Calculated properties

crystal & functional & remark & transition-state energy relative to the separately adsorbed reactants [eV] \\
\hline
surface step CH3CH2C(O)CHCCHCHCH* + O* → CH3CHC(O)CHCCHCHCH* + OH* on the (0001) face of ruthenium & rev-vdW-DF2 & this method missed its lab check; the barrier may be too low, as DFT didn't follow the whole path & 1.11 \\